With SevenNet-0 (machine-learned potential), we obtain for Mn2Rh4AlSi in P4/mmm an atomic volume of 13.7 Å³/atom. With PET-MAD-S 1.6 (machine-learned potential), we obtain for FrGaP in #71 an atomic volume of 34.3 Å³/atom. With SevenNet-0 (machine-learned potential), we obtain for Mg2CdZn2Se5 in #160 an atomic volume of 26.2 Å³/atom. With LAK, we obtain for CsRb2TaS2Se2 in Fmm2 an atomic volume of 36.5 Å³/atom.